Relaxed structures from a DFT study of these cases:
- a 2-atom Zn cluster on bare Ge(100), with buckled dimers (p(2×2))
- a single Zn adatom on bare Ge(100), with buckled dimers (p(2×2))
- a 3-atom Zn cluster on bare Ge(100), with buckled dimers (p(2×2))
- a 4-atom Zn cluster on bare Ge(100), with buckled dimers (p(2×2))
- a 5-atom Zn cluster on bare Ge(100), with buckled dimers (p(2×2))
- a 6-atom Zn cluster on bare Ge(100), with buckled dimers (p(2×2))

They can include metastable forms and reference structures, such as a clean host or a free molecule. Learned potentials proposed many of the starting structures, and made any amorphous part.

A slab (Ge56H16Zn3), relaxed in PBEsol with the first 32 atoms held:
75
Lattice="11.3135 0 0 0 11.3135 0 0 0 28.2" pbc="T T F"
H 3.683 0.842 2.007
H 9.322 0.855 2
H 4.815 1.974 2.007
H 10.459 1.992 2
H 0.855 3.665 2
H 6.499 3.683 2.007
H 1.992 4.802 2
H 7.63 4.815 2.007
H 3.665 6.512 2
H 9.34 6.499 2.007
H 4.802 7.648 2
H 10.472 7.63 2.007
H 0.842 9.34 2.007
H 6.512 9.322 2
H 1.974 10.472 2.007
H 7.648 10.459 2
Ge 2.828 0 2.938
Ge 8.485 0 2.938
Ge 0 2.828 2.938
Ge 5.657 2.828 2.938
Ge 2.828 5.657 2.938
Ge 8.485 5.657 2.938
Ge 0 8.485 2.938
Ge 5.657 8.485 2.938
Ge 1.414 1.414 4.352
Ge 7.071 1.414 4.352
Ge 4.243 4.242 4.352
Ge 9.899 4.242 4.352
Ge 1.414 7.071 4.352
Ge 7.071 7.071 4.352
Ge 4.243 9.899 4.352
Ge 9.899 9.899 4.352
Ge 11.295 0.04 5.755
Ge 2.791 2.849 5.775
Ge 8.524 2.806 5.774
Ge 0.012 5.619 5.759
Ge 5.666 5.658 5.77
Ge 2.882 8.449 5.755
Ge 8.43 8.522 5.755
Ge 5.648 11.31 5.768
Ge 9.835 7.036 7.05
Ge 1.45 9.916 7.043
Ge 4.197 1.4 7.141
Ge 7.099 4.234 7.141
Ge 9.918 1.427 7.281
Ge 1.387 4.222 7.28
Ge 4.268 7.041 7.257
Ge 7.037 9.921 7.257
Ge 11.302 8.477 8.28
Ge 5.648 2.817 8.497
Ge 8.511 5.655 8.565
Ge 2.78 11.293 8.553
Ge 8.458 0.02 8.697
Ge 2.846 5.63 8.695
Ge 5.653 8.481 8.733
Ge 11.31 2.824 8.812
Ge 1.303 7.169 9.815
Ge 10.01 9.804 9.818
Ge 7.116 1.576 10.095
Ge 4.203 4.082 10.087
Ge 7.174 7.093 10.134
Ge 4.137 9.886 10.119
Ge 1.555 1.404 10.152
Ge 9.761 4.25 10.158
Ge 4.944 0.758 10.874
Ge 6.372 4.907 10.879
Ge 10.861 6.204 11.252
Ge 9.127 8.045 11.338
Ge 2.191 8.923 11.334
Ge 0.458 10.765 11.253
Ge 3.253 2.408 11.723
Ge 8.06 3.251 11.731
Zn 1.148 7.24 12.823
Zn 10.168 9.73 12.825
Zn 11.306 8.475 14.697

A slab (Ge56H16Zn3), relaxed in rev-vdW-DF2 with the first 32 atoms held:
75
Lattice="11.3135 0 0 0 11.3135 0 0 0 28.2" pbc="T T F"
H 3.683 0.842 2.007
H 9.322 0.855 2
H 4.815 1.974 2.007
H 10.459 1.992 2
H 0.855 3.665 2
H 6.499 3.683 2.007
H 1.992 4.802 2
H 7.63 4.815 2.007
H 3.665 6.512 2
H 9.34 6.499 2.007
H 4.802 7.648 2
H 10.472 7.63 2.007
H 0.842 9.34 2.007
H 6.512 9.322 2
H 1.974 10.472 2.007
H 7.648 10.459 2
Ge 2.828 0 2.938
Ge 8.485 0 2.938
Ge 0 2.828 2.938
Ge 5.657 2.828 2.938
Ge 2.828 5.657 2.938
Ge 8.485 5.657 2.938
Ge 0 8.485 2.938
Ge 5.657 8.485 2.938
Ge 1.414 1.414 4.352
Ge 7.071 1.414 4.352
Ge 4.243 4.242 4.352
Ge 9.899 4.242 4.352
Ge 1.414 7.071 4.352
Ge 7.071 7.071 4.352
Ge 4.243 9.899 4.352
Ge 9.899 9.899 4.352
Ge 5.648 -0.001 5.798
Ge 11.299 0.038 5.786
Ge 2.794 2.848 5.806
Ge 8.519 2.808 5.806
Ge 0.014 5.618 5.786
Ge 5.665 5.657 5.797
Ge 2.879 8.452 5.785
Ge 8.434 8.518 5.785
Ge 9.853 7.044 7.109
Ge 1.461 9.926 7.109
Ge 4.212 1.411 7.204
Ge 7.101 4.245 7.203
Ge 9.92 1.429 7.334
Ge 1.394 4.228 7.333
Ge 4.269 7.044 7.308
Ge 7.044 9.926 7.308
Ge -0.001 8.485 8.376
Ge 5.657 2.828 8.599
Ge 8.519 5.661 8.647
Ge 2.794 11.308 8.647
Ge 8.463 0.02 8.781
Ge 2.849 5.636 8.781
Ge 5.657 8.485 8.806
Ge 0 2.828 8.887
Ge 1.304 7.173 9.938
Ge 10.01 9.799 9.939
Ge 7.119 1.568 10.215
Ge 4.195 4.089 10.214
Ge 7.168 7.092 10.239
Ge 4.145 9.878 10.239
Ge 1.554 1.418 10.268
Ge 9.758 4.238 10.269
Ge 4.953 0.742 11.067
Ge 6.359 4.915 11.067
Ge 10.87 6.191 11.401
Ge 0.444 10.779 11.403
Ge 9.108 8.063 11.498
Ge 2.206 8.906 11.499
Ge 3.221 2.436 11.905
Ge 8.091 3.221 11.906
Zn 1.22 7.147 13.022
Zn 10.093 9.822 13.024
Zn 11.311 8.482 14.891

A slab (Ge56H16Zn4), relaxed in r2SCAN+rVV10 with the first 32 atoms held:
76
Lattice="11.3135 0 0 0 11.3135 0 0 0 28.2" pbc="T T F"
H 3.683 0.842 2.007
H 9.322 0.855 2
H 4.815 1.974 2.007
H 10.459 1.992 2
H 0.855 3.665 2
H 6.499 3.683 2.007
H 1.992 4.802 2
H 7.63 4.815 2.007
H 3.665 6.512 2
H 9.34 6.499 2.007
H 4.802 7.648 2
H 10.472 7.63 2.007
H 0.842 9.34 2.007
H 6.512 9.322 2
H 1.974 10.472 2.007
H 7.648 10.459 2
Ge 2.828 0 2.938
Ge 8.485 0 2.938
Ge 0 2.828 2.938
Ge 5.657 2.828 2.938
Ge 2.828 5.657 2.938
Ge 8.485 5.657 2.938
Ge 0 8.485 2.938
Ge 5.657 8.485 2.938
Ge 1.414 1.414 4.352
Ge 7.071 1.414 4.352
Ge 4.243 4.242 4.352
Ge 9.899 4.242 4.352
Ge 1.414 7.071 4.352
Ge 7.071 7.071 4.352
Ge 4.243 9.899 4.352
Ge 9.899 9.899 4.352
Ge 11.287 0.018 5.76
Ge 8.538 2.783 5.763
Ge 2.798 2.86 5.752
Ge 0.009 5.65 5.758
Ge 5.654 5.658 5.758
Ge 2.854 8.467 5.762
Ge 8.448 8.522 5.758
Ge 5.665 11.293 5.76
Ge 4.239 1.438 7.082
Ge 7.094 4.206 7.081
Ge 9.871 7.078 7.091
Ge 1.418 9.916 7.096
Ge 1.393 4.245 7.231
Ge 4.257 7.066 7.223
Ge 9.917 1.387 7.285
Ge 7.063 9.912 7.254
Ge 2.794 0.058 8.475
Ge 5.739 2.748 8.454
Ge 8.485 5.638 8.47
Ge 11.298 8.504 8.47
Ge 8.447 0.014 8.745
Ge 0.004 2.852 8.731
Ge 2.853 5.628 8.651
Ge 5.652 8.472 8.689
Ge 4.349 4.102 9.884
Ge 4.185 10.032 9.939
Ge 7.175 7.009 10.005
Ge 1.409 7.141 9.999
Ge 1.585 1.515 10.131
Ge 7.049 1.528 10.127
Ge 9.697 4.158 10.073
Ge 9.804 9.725 10.065
Ge 10.575 6.295 10.85
Ge 0.574 10.714 10.868
Ge 6.236 5 11.331
Ge 2.366 9.059 11.365
Ge 5.213 0.462 11.453
Ge 3.452 2.413 11.575
Ge 8.848 7.997 11.642
Ge 8.063 3.201 11.734
Zn 3.82 4.753 12.449
Zn 5.743 7.154 12.418
Zn 2.957 7.004 12.527
Zn 5.393 9.564 12.498

A slab (Ge56H16Zn4), relaxed in r2SCAN+rVV10 with the first 32 atoms held:
76
Lattice="11.3135 0 0 0 11.3135 0 0 0 28.2" pbc="T T F"
H 3.683 0.842 2.007
H 9.322 0.855 2
H 4.815 1.974 2.007
H 10.459 1.992 2
H 0.855 3.665 2
H 6.499 3.683 2.007
H 1.992 4.802 2
H 7.63 4.815 2.007
H 3.665 6.512 2
H 9.34 6.499 2.007
H 4.802 7.648 2
H 10.472 7.63 2.007
H 0.842 9.34 2.007
H 6.512 9.322 2
H 1.974 10.472 2.007
H 7.648 10.459 2
Ge 2.828 0 2.938
Ge 8.485 0 2.938
Ge 0 2.828 2.938
Ge 5.657 2.828 2.938
Ge 2.828 5.657 2.938
Ge 8.485 5.657 2.938
Ge 0 8.485 2.938
Ge 5.657 8.485 2.938
Ge 1.414 1.414 4.352
Ge 7.071 1.414 4.352
Ge 4.243 4.242 4.352
Ge 9.899 4.242 4.352
Ge 1.414 7.071 4.352
Ge 7.071 7.071 4.352
Ge 4.243 9.899 4.352
Ge 9.899 9.899 4.352
Ge 8.537 2.8 5.749
Ge 0.001 0.004 5.766
Ge 2.777 2.863 5.758
Ge 0.001 5.646 5.769
Ge 5.644 5.692 5.764
Ge 2.863 8.465 5.767
Ge 8.454 8.502 5.772
Ge 5.665 11.279 5.761
Ge 4.195 1.399 7.055
Ge 7.112 4.25 7.053
Ge 9.863 7.051 7.124
Ge 1.456 9.912 7.12
Ge 9.929 1.407 7.239
Ge 1.396 4.27 7.265
Ge 4.258 7.09 7.269
Ge 7.044 9.874 7.266
Ge 5.659 2.82 8.306
Ge 0.033 8.449 8.455
Ge 2.855 0.001 8.55
Ge 8.449 5.656 8.551
Ge 8.476 0.016 8.653
Ge 11.304 2.841 8.737
Ge 2.832 5.671 8.71
Ge 5.625 8.504 8.801
Ge 6.932 1.489 9.857
Ge 4.388 4.151 9.858
Ge 9.909 9.798 9.965
Ge 1.518 1.452 10.119
Ge 9.732 4.181 10.131
Ge 7.115 7.002 10.126
Ge 1.491 7.249 10.087
Ge 4.133 9.968 10.159
Ge 10.705 6.292 10.916
Ge 0.7 10.617 10.929
Ge 3.465 2.385 11.336
Ge 5.238 0.532 11.42
Ge 7.851 3.198 11.442
Ge 6.099 5.084 11.38
Ge 8.953 8.008 11.472
Ge 2.425 8.929 11.724
Zn 7.466 0.984 12.646
Zn 8.552 10.165 12.598
Zn 4.424 4.081 12.89
Zn 5.828 2.356 13.995

A slab (Ge56H16Zn4), relaxed in r2SCAN+rVV10 with the first 32 atoms held:
76
Lattice="11.3135 0 0 0 11.3135 0 0 0 28.2" pbc="T T F"
H 3.683 0.842 2.007
H 9.322 0.855 2
H 4.815 1.974 2.007
H 10.459 1.992 2
H 0.855 3.665 2
H 6.499 3.683 2.007
H 1.992 4.802 2
H 7.63 4.815 2.007
H 3.665 6.512 2
H 9.34 6.499 2.007
H 4.802 7.648 2
H 10.472 7.63 2.007
H 0.842 9.34 2.007
H 6.512 9.322 2
H 1.974 10.472 2.007
H 7.648 10.459 2
Ge 2.828 0 2.938
Ge 8.485 0 2.938
Ge 0 2.828 2.938
Ge 5.657 2.828 2.938
Ge 2.828 5.657 2.938
Ge 8.485 5.657 2.938
Ge 0 8.485 2.938
Ge 5.657 8.485 2.938
Ge 1.414 1.414 4.352
Ge 7.071 1.414 4.352
Ge 4.243 4.242 4.352
Ge 9.899 4.242 4.352
Ge 1.414 7.071 4.352
Ge 7.071 7.071 4.352
Ge 4.243 9.899 4.352
Ge 9.899 9.899 4.352
Ge 2.834 8.482 5.749
Ge 11.279 0.02 5.769
Ge 8.544 2.774 5.752
Ge 2.804 2.851 5.766
Ge 0.011 5.638 5.759
Ge 5.646 5.662 5.752
Ge 8.468 8.515 5.764
Ge 5.674 11.302 5.76
Ge 4.231 1.408 7.11
Ge 7.093 4.196 7.054
Ge 9.915 7.093 7.11
Ge 1.402 9.908 7.108
Ge 1.359 4.21 7.249
Ge 4.231 7.075 7.191
Ge 7.122 9.961 7.245
Ge 9.899 1.396 7.305
Ge 5.776 2.723 8.446
Ge 8.505 5.607 8.425
Ge 2.734 0.081 8.49
Ge 11.29 8.528 8.527
Ge 2.803 5.644 8.609
Ge 5.629 8.549 8.571
Ge 8.505 0.014 8.833
Ge 11.308 2.797 8.794
Ge 4.339 4.132 9.77
Ge 7.178 7.113 9.811
Ge 4.177 10.036 9.869
Ge 1.44 7.16 10.022
Ge 9.65 4.162 10.105
Ge 1.419 1.273 10.206
Ge 7.061 1.566 10.201
Ge 10.123 9.944 10.17
Ge 10.61 6.273 10.848
Ge 6.073 5.292 11.168
Ge 3.351 2.417 11.331
Ge 5.137 0.511 11.395
Ge 8.963 8.076 11.351
Ge 2.522 8.915 11.414
Ge 7.929 3.361 11.803
Ge 0.543 10.822 11.846
Zn 4.292 7.151 12.271
Zn 3.777 4.609 12.419
Zn 6.783 7.905 12.413
Zn 5.008 9.647 12.48

A slab (Ge56H16Zn4), relaxed in r2SCAN+rVV10 with the first 32 atoms held:
76
Lattice="11.3135 0 0 0 11.3135 0 0 0 28.2" pbc="T T F"
H 3.683 0.842 2.007
H 9.322 0.855 2
H 4.815 1.974 2.007
H 10.459 1.992 2
H 0.855 3.665 2
H 6.499 3.683 2.007
H 1.992 4.802 2
H 7.63 4.815 2.007
H 3.665 6.512 2
H 9.34 6.499 2.007
H 4.802 7.648 2
H 10.472 7.63 2.007
H 0.842 9.34 2.007
H 6.512 9.322 2
H 1.974 10.472 2.007
H 7.648 10.459 2
Ge 2.828 0 2.938
Ge 8.485 0 2.938
Ge 0 2.828 2.938
Ge 5.657 2.828 2.938
Ge 2.828 5.657 2.938
Ge 8.485 5.657 2.938
Ge 0 8.485 2.938
Ge 5.657 8.485 2.938
Ge 1.414 1.414 4.352
Ge 7.071 1.414 4.352
Ge 4.243 4.242 4.352
Ge 9.899 4.242 4.352
Ge 1.414 7.071 4.352
Ge 7.071 7.071 4.352
Ge 4.243 9.899 4.352
Ge 9.899 9.899 4.352
Ge 8.49 2.826 5.75
Ge 11.303 0.005 5.752
Ge 2.811 2.859 5.764
Ge 0.018 5.644 5.759
Ge 5.622 5.678 5.769
Ge 2.889 8.431 5.752
Ge 8.461 8.506 5.767
Ge 5.667 11.294 5.76
Ge 4.258 1.437 7.112
Ge 7.059 4.253 7.109
Ge 9.89 7.063 7.11
Ge 1.44 9.856 7.055
Ge 9.889 1.419 7.192
Ge 1.464 4.302 7.247
Ge 7.015 9.865 7.248
Ge 4.242 7.051 7.305
Ge 0.12 8.383 8.442
Ge 2.844 11.273 8.432
Ge 5.635 2.873 8.526
Ge 8.396 5.735 8.492
Ge 11.283 2.894 8.576
Ge 8.457 11.301 8.606
Ge 2.847 5.669 8.831
Ge 5.652 8.451 8.792
Ge 1.51 1.454 9.828
Ge 9.992 9.787 9.763
Ge 9.823 4.37 9.88
Ge 7.098 1.504 10.018
Ge 3.992 9.816 10.103
Ge 4.467 4.285 10.171
Ge 7.073 6.924 10.205
Ge 1.401 7.224 10.198
Ge 4.961 0.607 10.846
Ge 0.405 10.943 11.173
Ge 3.32 2.411 11.349
Ge 9.005 8.076 11.323
Ge 8.183 3.241 11.428
Ge 10.786 6.176 11.384
Ge 6.201 5.16 11.848
Ge 2.27 9.015 11.803
Zn 9.989 1.519 12.252
Zn 1.165 2.29 12.441
Zn 9.473 10.249 12.433
Zn 10.712 4.025 12.507

A slab (Ge56H16Zn4), relaxed in r2SCAN+rVV10 with the first 32 atoms held:
76
Lattice="11.3135 0 0 0 11.3135 0 0 0 28.2" pbc="T T F"
H 3.683 0.842 2.007
H 9.322 0.855 2
H 4.815 1.974 2.007
H 10.459 1.992 2
H 0.855 3.665 2
H 6.499 3.683 2.007
H 1.992 4.802 2
H 7.63 4.815 2.007
H 3.665 6.512 2
H 9.34 6.499 2.007
H 4.802 7.648 2
H 10.472 7.63 2.007
H 0.842 9.34 2.007
H 6.512 9.322 2
H 1.974 10.472 2.007
H 7.648 10.459 2
Ge 2.828 0 2.938
Ge 8.485 0 2.938
Ge 0 2.828 2.938
Ge 5.657 2.828 2.938
Ge 2.828 5.657 2.938
Ge 8.485 5.657 2.938
Ge 0 8.485 2.938
Ge 5.657 8.485 2.938
Ge 1.414 1.414 4.352
Ge 7.071 1.414 4.352
Ge 4.243 4.242 4.352
Ge 9.899 4.242 4.352
Ge 1.414 7.071 4.352
Ge 7.071 7.071 4.352
Ge 4.243 9.899 4.352
Ge 9.899 9.899 4.352
Ge 8.535 2.801 5.749
Ge 11.312 0.009 5.761
Ge 2.781 2.86 5.753
Ge 0.004 5.641 5.759
Ge 5.642 5.693 5.761
Ge 2.865 8.461 5.764
Ge 8.449 8.506 5.766
Ge 5.669 11.278 5.757
Ge 4.2 1.397 7.054
Ge 7.114 4.257 7.054
Ge 9.866 7.052 7.106
Ge 1.453 9.911 7.111
Ge 9.925 1.406 7.244
Ge 1.397 4.264 7.259
Ge 4.257 7.087 7.275
Ge 7.048 9.879 7.27
Ge 5.665 2.819 8.307
Ge 0.024 8.453 8.427
Ge 8.454 5.664 8.538
Ge 2.861 11.31 8.539
Ge 8.473 0.018 8.665
Ge 11.311 2.838 8.731
Ge 2.834 5.658 8.704
Ge 5.627 8.505 8.8
Ge 6.93 1.503 9.873
Ge 4.397 4.146 9.858
Ge 9.918 9.787 9.949
Ge 1.529 1.444 10.112
Ge 9.727 4.181 10.114
Ge 7.118 6.995 10.119
Ge 1.462 7.242 10.055
Ge 4.133 9.978 10.158
Ge 10.683 6.294 10.908
Ge 0.713 10.605 10.911
Ge 3.467 2.376 11.334
Ge 5.224 0.532 11.412
Ge 6.116 5.087 11.369
Ge 7.867 3.213 11.459
Ge 8.948 8.008 11.474
Ge 2.409 8.919 11.694
Zn 7.47 0.98 12.632
Zn 8.559 10.173 12.579
Zn 4.438 4.082 12.873
Zn 5.825 2.344 13.94

A slab (Ge56H16Zn4), relaxed in PBEsol with the first 32 atoms held:
76
Lattice="11.3135 0 0 0 11.3135 0 0 0 28.2" pbc="T T F"
H 3.683 0.842 2.007
H 9.322 0.855 2
H 4.815 1.974 2.007
H 10.459 1.992 2
H 0.855 3.665 2
H 6.499 3.683 2.007
H 1.992 4.802 2
H 7.63 4.815 2.007
H 3.665 6.512 2
H 9.34 6.499 2.007
H 4.802 7.648 2
H 10.472 7.63 2.007
H 0.842 9.34 2.007
H 6.512 9.322 2
H 1.974 10.472 2.007
H 7.648 10.459 2
Ge 2.828 0 2.938
Ge 8.485 0 2.938
Ge 0 2.828 2.938
Ge 5.657 2.828 2.938
Ge 2.828 5.657 2.938
Ge 8.485 5.657 2.938
Ge 0 8.485 2.938
Ge 5.657 8.485 2.938
Ge 1.414 1.414 4.352
Ge 7.071 1.414 4.352
Ge 4.243 4.242 4.352
Ge 9.899 4.242 4.352
Ge 1.414 7.071 4.352
Ge 7.071 7.071 4.352
Ge 4.243 9.899 4.352
Ge 9.899 9.899 4.352
Ge 11.281 0.015 5.777
Ge 8.549 2.77 5.756
Ge 2.805 2.852 5.774
Ge 0.014 5.637 5.764
Ge 5.646 5.659 5.755
Ge 2.834 8.481 5.755
Ge 8.469 8.517 5.771
Ge 5.673 11.305 5.766
Ge 4.224 1.403 7.128
Ge 7.085 4.185 7.059
Ge 9.915 7.091 7.121
Ge 1.393 9.892 7.126
Ge 4.231 7.07 7.197
Ge 9.902 1.392 7.315
Ge 1.356 4.207 7.262
Ge 7.125 9.969 7.253
Ge 8.507 5.59 8.427
Ge 2.719 0.079 8.511
Ge 5.784 2.708 8.469
Ge 2.805 5.643 8.625
Ge 5.63 8.548 8.573
Ge 11.287 8.511 8.567
Ge 11.311 2.789 8.808
Ge 8.508 0.017 8.851
Ge 4.354 4.142 9.791
Ge 7.211 7.14 9.802
Ge 4.198 10.048 9.879
Ge 9.646 4.153 10.118
Ge 1.467 7.16 10.068
Ge 1.417 1.272 10.239
Ge 7.087 1.58 10.237
Ge 10.137 9.961 10.199
Ge 10.592 6.299 10.817
Ge 6.097 5.315 11.175
Ge 3.368 2.411 11.346
Ge 5.155 0.505 11.418
Ge 8.959 8.096 11.384
Ge 2.531 8.948 11.441
Ge 7.927 3.393 11.842
Ge 0.558 10.815 11.882
Zn 4.254 7.12 12.264
Zn 3.733 4.615 12.439
Zn 6.74 7.84 12.385
Zn 4.998 9.615 12.486

A slab (Ge56H16Zn4), relaxed in rev-vdW-DF2 with the first 32 atoms held:
76
Lattice="11.3135 0 0 0 11.3135 0 0 0 28.2" pbc="T T F"
H 3.683 0.842 2.007
H 9.322 0.855 2
H 4.815 1.974 2.007
H 10.459 1.992 2
H 0.855 3.665 2
H 6.499 3.683 2.007
H 1.992 4.802 2
H 7.63 4.815 2.007
H 3.665 6.512 2
H 9.34 6.499 2.007
H 4.802 7.648 2
H 10.472 7.63 2.007
H 0.842 9.34 2.007
H 6.512 9.322 2
H 1.974 10.472 2.007
H 7.648 10.459 2
Ge 2.828 0 2.938
Ge 8.485 0 2.938
Ge 0 2.828 2.938
Ge 5.657 2.828 2.938
Ge 2.828 5.657 2.938
Ge 8.485 5.657 2.938
Ge 0 8.485 2.938
Ge 5.657 8.485 2.938
Ge 1.414 1.414 4.352
Ge 7.071 1.414 4.352
Ge 4.243 4.242 4.352
Ge 9.899 4.242 4.352
Ge 1.414 7.071 4.352
Ge 7.071 7.071 4.352
Ge 4.243 9.899 4.352
Ge 9.899 9.899 4.352
Ge 11.283 0.015 5.801
Ge 2.809 2.847 5.803
Ge 8.545 2.772 5.786
Ge 0.014 5.638 5.794
Ge 5.649 5.66 5.785
Ge 2.838 8.479 5.783
Ge 8.469 8.513 5.802
Ge 5.673 11.304 5.799
Ge 7.094 4.196 7.123
Ge 4.234 1.409 7.193
Ge 9.921 7.093 7.183
Ge 1.405 9.902 7.176
Ge 1.367 4.212 7.311
Ge 4.244 7.079 7.253
Ge 7.124 9.963 7.311
Ge 9.905 1.393 7.36
Ge 8.509 5.603 8.529
Ge 2.736 0.07 8.599
Ge 5.787 2.725 8.566
Ge 11.296 8.526 8.64
Ge 2.819 5.647 8.699
Ge 5.636 8.546 8.68
Ge 8.513 0.013 8.925
Ge 0 2.793 8.874
Ge 4.365 4.171 9.926
Ge 7.208 7.135 9.948
Ge 4.186 10.025 10.023
Ge 9.651 4.136 10.227
Ge 1.473 7.163 10.151
Ge 1.399 1.265 10.329
Ge 7.107 1.58 10.341
Ge 10.143 9.969 10.307
Ge 10.627 6.267 10.974
Ge 3.347 2.428 11.448
Ge 6.099 5.315 11.351
Ge 5.153 0.513 11.529
Ge 8.978 8.091 11.526
Ge 2.529 8.923 11.595
Ge 7.96 3.362 12.002
Ge 0.534 10.843 12.038
Zn 4.249 7.128 12.469
Zn 3.642 4.597 12.717
Zn 6.802 7.834 12.674
Zn 5.117 9.693 12.779

A slab (Ge56H16Zn4), relaxed in PBEsol with the first 32 atoms held:
76
Lattice="11.3135 0 0 0 11.3135 0 0 0 28.2" pbc="T T F"
H 3.683 0.842 2.007
H 9.322 0.855 2
H 4.815 1.974 2.007
H 10.459 1.992 2
H 0.855 3.665 2
H 6.499 3.683 2.007
H 1.992 4.802 2
H 7.63 4.815 2.007
H 3.665 6.512 2
H 9.34 6.499 2.007
H 4.802 7.648 2
H 10.472 7.63 2.007
H 0.842 9.34 2.007
H 6.512 9.322 2
H 1.974 10.472 2.007
H 7.648 10.459 2
Ge 2.828 0 2.938
Ge 8.485 0 2.938
Ge 0 2.828 2.938
Ge 5.657 2.828 2.938
Ge 2.828 5.657 2.938
Ge 8.485 5.657 2.938
Ge 0 8.485 2.938
Ge 5.657 8.485 2.938
Ge 1.414 1.414 4.352
Ge 7.071 1.414 4.352
Ge 4.243 4.242 4.352
Ge 9.899 4.242 4.352
Ge 1.414 7.071 4.352
Ge 7.071 7.071 4.352
Ge 4.243 9.899 4.352
Ge 9.899 9.899 4.352
Ge 0.001 0.006 5.766
Ge 8.537 2.798 5.753
Ge 2.779 2.861 5.759
Ge 0.004 5.642 5.763
Ge 5.641 5.691 5.764
Ge 2.865 8.461 5.77
Ge 8.449 8.507 5.772
Ge 5.669 11.278 5.764
Ge 4.2 1.4 7.068
Ge 7.124 4.264 7.061
Ge 9.869 7.054 7.119
Ge 1.46 9.918 7.128
Ge 9.93 1.405 7.253
Ge 1.398 4.268 7.266
Ge 4.261 7.088 7.281
Ge 7.05 9.882 7.281
Ge 5.673 2.823 8.319
Ge 0.028 8.454 8.448
Ge 2.857 0.006 8.574
Ge 8.464 5.663 8.554
Ge 8.473 0.024 8.68
Ge 11.307 2.845 8.739
Ge 2.835 5.66 8.716
Ge 5.627 8.506 8.809
Ge 6.924 1.497 9.902
Ge 4.411 4.159 9.877
Ge 9.909 9.786 9.973
Ge 1.52 1.464 10.147
Ge 9.723 4.174 10.135
Ge 7.126 7.003 10.127
Ge 1.486 7.259 10.07
Ge 4.127 9.964 10.181
Ge 10.691 6.302 10.891
Ge 0.725 10.6 10.908
Ge 3.488 2.37 11.346
Ge 6.121 5.102 11.401
Ge 5.231 0.502 11.466
Ge 7.856 3.218 11.499
Ge 8.951 7.992 11.509
Ge 2.412 8.919 11.732
Zn 8.584 10.194 12.526
Zn 7.487 0.983 12.633
Zn 4.42 4.115 12.87
Zn 5.801 2.334 13.854

A slab (Ge56H16Zn4), relaxed in rev-vdW-DF2 with the first 32 atoms held:
76
Lattice="11.3135 0 0 0 11.3135 0 0 0 28.2" pbc="T T F"
H 3.683 0.842 2.007
H 9.322 0.855 2
H 4.815 1.974 2.007
H 10.459 1.992 2
H 0.855 3.665 2
H 6.499 3.683 2.007
H 1.992 4.802 2
H 7.63 4.815 2.007
H 3.665 6.512 2
H 9.34 6.499 2.007
H 4.802 7.648 2
H 10.472 7.63 2.007
H 0.842 9.34 2.007
H 6.512 9.322 2
H 1.974 10.472 2.007
H 7.648 10.459 2
Ge 2.828 0 2.938
Ge 8.485 0 2.938
Ge 0 2.828 2.938
Ge 5.657 2.828 2.938
Ge 2.828 5.657 2.938
Ge 8.485 5.657 2.938
Ge 0 8.485 2.938
Ge 5.657 8.485 2.938
Ge 1.414 1.414 4.352
Ge 7.071 1.414 4.352
Ge 4.243 4.242 4.352
Ge 9.899 4.242 4.352
Ge 1.414 7.071 4.352
Ge 7.071 7.071 4.352
Ge 4.243 9.899 4.352
Ge 9.899 9.899 4.352
Ge 0.002 0.003 5.793
Ge 8.534 2.8 5.785
Ge 2.783 2.857 5.789
Ge 0 5.645 5.793
Ge 5.646 5.688 5.795
Ge 2.865 8.463 5.801
Ge 8.451 8.506 5.807
Ge 5.667 11.279 5.794
Ge 4.2 1.398 7.133
Ge 7.119 4.258 7.13
Ge 9.867 7.049 7.189
Ge 1.458 9.918 7.187
Ge 9.922 1.393 7.303
Ge 1.399 4.268 7.315
Ge 4.264 7.086 7.333
Ge 7.05 9.886 7.338
Ge 5.681 2.807 8.424
Ge 0.037 8.452 8.54
Ge 2.851 0.006 8.661
Ge 8.459 5.661 8.662
Ge 8.475 0.021 8.778
Ge 11.309 2.831 8.804
Ge 2.838 5.657 8.789
Ge 5.622 8.514 8.891
Ge 6.926 1.487 10.045
Ge 4.404 4.156 9.987
Ge 9.913 9.777 10.088
Ge 1.505 7.25 10.187
Ge 1.501 1.46 10.262
Ge 9.735 4.144 10.25
Ge 7.117 7.021 10.255
Ge 4.122 9.962 10.295
Ge 10.714 6.271 11.036
Ge 0.705 10.601 11.098
Ge 3.473 2.383 11.489
Ge 6.096 5.115 11.542
Ge 5.242 0.489 11.628
Ge 7.867 3.213 11.653
Ge 8.96 7.997 11.659
Ge 2.444 8.887 11.914
Zn 7.475 1.005 12.908
Zn 8.598 10.175 12.852
Zn 4.358 4.155 13.086
Zn 5.805 2.405 14.255
